Crystal  Case  Theory  Remark  ¹¹⁵In NMR quadrupolar coupling parameter C_Q [MHz]  Quadrupole asymmetry parameter η
low-density a-InGaZnO4 (ρ = 5.53 g/cm³)  In atom (bonded to 5 O; 3.73 Å from the defect) at interstitial H (charge -1; as H on metal; nearest metals Zn at 1.6 Å, In at 2.0 Å, Zn at 3.2 Å, Zn at 3.3 Å and In at 3.7 Å)  DFT-r2SCAN  such values missed their lab check, which had only other elements; a learned potential made the glass; usually not the lowest form at this charge  170  0.27